First-principles data

Crystal & Space group & Method & Result \\
\hline
KLaHgBr6 & P-31c & r2SCAN+rVV10 & mean Bader charge (K) 0.86 e; mean Bader charge (La) 2.03 e; mean Bader charge (Hg) 0.80 e; mean Bader charge (Br) -0.61 e \\
LaNiCu11 & C2/m, No. 12 & r²SCAN & mean Bader charge (La) 1.54 e; mean Bader charge (Ni) -0.25 e; mean Bader charge (Cu) -0.12 e \\
Zr9W4B & P63/mmc & r²SCAN & mean Bader charge (Zr) 0.91 e; mean Bader charge (W) -1.47 e; mean Bader charge (B) -2.26 e \\
Sc5HfIn2 & Pbam, No. 55 & r²SCAN & mean Bader charge (Sc) 1.01 e; mean Bader charge (Hf) -0.70 e; mean Bader charge (In) -2.18 e \\
Hf2Rh3Sn & P-3m1, No. 164 & r²SCAN & mean Bader charge (Hf) 1.73 e; mean Bader charge (Rh) -1.20 e; mean Bader charge (Sn) 0.13 e \\
Ca8SnN2 & Immm & r2SCAN+rVV10 & mean Bader charge (Ca) 1.10 e; mean Bader charge (Sn) -2.69 e; mean Bader charge (N) -2.11 e \\
TiPtSi & Pnma & r²SCAN & mean Bader charge (Ti) 1.46 e; mean Bader charge (Pt) -1.72 e; mean Bader charge (Si) 0.26 e \\
Y2Cu5Zn5 & Pmmm & r²SCAN & mean Bader charge (Y) 1.68 e; mean Bader charge (Cu) -0.45 e; mean Bader charge (Zn) -0.23 e \\
Sn2IF3 & Cmcm, No. 63 & r²SCAN & mean Bader charge (Sn) 1.51 e; mean Bader charge (I) -0.63 e; mean Bader charge (F) -0.79 e \\
Co24Pt5 & I-43m & r²SCAN & mean Bader charge (Co) 0.15 e; mean Bader charge (Pt) -0.72 e \\
Ba2AgZnSn2 & P-6m2 & r²SCAN & mean Bader charge (Ba) 1.30 e; mean Bader charge (Ag) -0.62 e; mean Bader charge (Zn) -0.22 e; mean Bader charge (Sn) -0.88 e \\
Fe3(PO4)2(OH)3 & Pbcn, No. 60 & r2SCAN+U & mean Bader charge (Fe) 2.02 e; mean Bader charge (H) 0.63 e; mean Bader charge (P) 3.88 e; mean Bader charge (O) -1.43 e \\
Sr3Cr2ZrO9 & C2, No. 5 & r2SCAN+U & mean Bader charge (Sr) 1.63 e; mean Bader charge (Cr) 2.10 e; mean Bader charge (Zr) 2.59 e; mean Bader charge (O) -1.30 e \\
CaAlSi & I41md, No. 109 & r²SCAN & mean Bader charge (Ca) 1.36 e; mean Bader charge (Al) 1.15 e; mean Bader charge (Si) -2.51 e \\
PdInBi & F-43m, No. 216 & r²SCAN & mean Bader charge (Pd) -0.69 e; mean Bader charge (In) 0.52 e; mean Bader charge (Bi) 0.17 e \\
Mg12In3Sn & P4/mmm, No. 123 & r²SCAN & mean Bader charge (Mg) 1.15 e; mean Bader charge (In) -3.43 e; mean Bader charge (Sn) -3.47 e \\